r²SCAN gives the Fe-Co-Pd compound Fe₁₀CoPd in #12 a magnetization M of 2.49 μB/atom.

WC gives the Pd-Au-Sn compound Pd₄Au₃Sn₂ in #12 an average DOS within approximately ±0.2 eV of the Fermi level of 0.317 states/eV per atom.

PBEsol predicts that a neutral vacancy on the I sublattice (next to 2 Ga, 3 K and 1 Na) in potassium sodium gallium iodide (K₂NaGaI₄) in #10 (32-atom cell) has a total spin magnetic moment of the cell of 1 μB and a highest spin moment of any atom of 0.173 μB.

rVV10 predicts that a neutral vacancy on the Te sublattice in Hf1 Se1 Te1 in #12 (36-atom cell) has an average DOS within approximately ±0.4 eV of the Fermi level of 0.338 states/eV per atom.

r²SCAN gives the (101) surface of Ba-Ca-Pb compound BaCaPb in #129 (8.9 Å film) a CBM depth below vacuum of 3.58 eV.

r2SCAN+rVV10 predicts that the (101) surface of Ba-Ca-Zn compound Ba₄CaZn in #123 (8.0 Å film) has a WF of 2.44 eV.

PBEsol gives a Cu substitutional on Pd (site 1 of 3) in strontium palladium zinc phosphide (Sr₂Pd₄ZnP₃) in #115 (1 in 16) an average DOS within approximately ±0.4 eV of the Fermi level of 0.455 states/eV per atom.

Experiment gives Co (Fm-3m) a mean surface energy of 1.95 J/m² (solid at melting point). MACE-MPA-0 (machine-learned potential) predicts that fcc Co(110) surface (3.7 Å film) has a surface energy σ of 2.64 J m-2.

PBEsol predicts that the (010) surface of calcium manganese bismuth oxide (Ca₂MnBiO₆) in #12 (11.1 Å film) (remark: not the ground state) has a magnetization M of 0.20 μB/atom.

PBEsol+DMFT predicts that a Ga substitutional on Si in yttrium manganese silicide (YMn₂Si₂) in #139 (5.56% Ga) has a maximum PM-phase persistent d-shell moment of 2.022 μB and a largest instantaneous d-electron local moment of 2.659 μB.

PBEsol predicts that a Sn substitutional on Mg in Mg-Zn-Ga compound Mg₂ZnGa₉ in #123 (1 in 4) has a c-axis length of 12.41 Å, a doped-site bond distance d_avg, averaged over the 12 nearest neighbours of 3.063 Å and a relative variation of the volume per atom of 2.817 %.

PBEsol gives Ge1 Rh1 Te1 in #61 a volume per atom of 19.4 Å³ per atom.

r²SCAN predicts that the Ti-Cr-Ir compound Ti₂CrIr in #225 has an average DOS within approximately ±0.4 eV of the Fermi level of 0.634 states/eV per atom, a spin polarization P close to the Fermi level of -72.72 % and a highest spin moment of any atom of 1.601 μB.

HSE06 predicts that a neutral vacancy on the F sublattice (3-fold site) in Cs2 F5 O1 Sb1 in #107 (36-atom cell) has a calculated highest occupied to lowest unoccupied eigenvalue gap of 2.337 eV, a total spin magnetic moment of the cell of 1 μB and a highest spin moment of any atom of 0.326 μB.

r²SCAN predicts that a neutral vacancy on the As sublattice (site 4 of 4) in indium aluminum arsenide (InAl₅As₆) in #146 (24-atom cell) has a highest spin moment of any atom of 0.076 μB.

LDA gives the (100) surface of BaNiGe in Pnma (5.9 Å film) a calculated E_gap of 0.00 eV.

rev-vdW-DF2 predicts that the (11-20) surface of Ca-Cu-Al compound CaCu₂Al in #160 (4.2 Å film) (remark: doubtful: it includes the strain energy of another functional's geometry) has a surface energy σ of 1.12 J m-2.

r2SCAN-L gives a neutral vacancy on the Ir sublattice in Zr-Ir-In compound ZrIrIn₅ in #123 (28-atom cell) an average DOS within approximately ±0.4 eV of the Fermi level of 0.448 states/eV per atom.

LDA predicts that Cu2ZrS3 in P21/m (remark: doubtful: it includes the strain energy of another functional's geometry) has a formation enthalpy of -0.95 eV atom⁻¹.

SCAN predicts that In substituting for Cr in β-Cr2N in P-31m (1 in 18) has an average DOS within approximately ±0.4 eV of the Fermi level of 0.989 states/eV per atom.

MACE-MPA-0 (machine-learned potential) gives chromium nickel boride (Cr₂NiB₂) in #71 a lowest optical-branch frequency at the BZ center (negative for an imaginary mode) of 172.7 cm⁻¹.

HSE06 gives Au2 Cl5 K8 Te1 in #65 (far pair) (remark: doubtful: the cells may be in different spin or electronic states, so their differences needn't come from the stated change) a calculated width of the largest electronic gap close to EF of 2.685 eV and a calculated highest occupied to lowest unoccupied eigenvalue gap of 0.850 eV.

PBEsol predicts that a neutral Nb vacancy in NbW3 in Fm-3m (32-atom cell, W-rich) has a formation energy E_f of 4.20 eV.

r²SCAN predicts that a neutral vanadium-on-Cu antisite in V-Cu-Ga compound VCuGa₂ in #123 (32-atom cell) has a mean outward NN displacement Δr around the defect of -0.008 Å and a greatest distance moved by any host atom of 0.053 Å.

PBEsol+DMFT gives orthogersdorffite (NiAsS) a maximum PM-phase persistent d-shell moment of 0.149 μB, a largest instantaneous d-electron local moment of 1.061 μB and a quasiparticle mass enhancement of 1.278.

LDA gives a nanosheet of scandium sulfide (Sc₂S₃) in #164 (1 layer) (remark: doubtful: it includes the strain energy of another functional's geometry) a formation enthalpy of -1.99 eV atom⁻¹.

HSE06 gives a thin (110)-oriented layer of C1 F1 La1 N2 (about 13 Å thick (on the ordered crystal's own axes)) a CBM depth below vacuum of 1.89 eV.

HSE06 gives a neutral S-on-Se antisite (site 2 of 2) in a sheet of S2 Se4 Zr3 (27-atom cell) a calculated width of the largest electronic gap close to EF of 1.514 eV and a calculated highest occupied to lowest unoccupied eigenvalue gap of 1.514 eV.

r²SCAN gives a thin (010)-oriented layer of manganese rhodium germanide (Mn₂Rh₃Ge) (about 13 Å thick (on the ordered crystal's own axes), with Fe for the outermost Mn) a WF of 4.75 eV.

r²SCAN gives strontium palladium gallium silicide (SrPd₂GaSi) in #129 an average DOS within approximately ±0.2 eV of the Fermi level of 0.561 states/eV per atom.

r²SCAN gives Hg3 Se2 Te1 in #25 a unit-cell parameter a of 4.468 Å, a lattice constant b of 13.41 Å and a c-axis length of 6.298 Å.

PBEsol predicts that a Te substitutional on S (next to 2 Nb and 1 Ta) in a sheet of hafnium tantalum niobium sulfide (HfTaNb₂S₈) (1 in 24) has a substitution energy E_sub of 1.06 eV.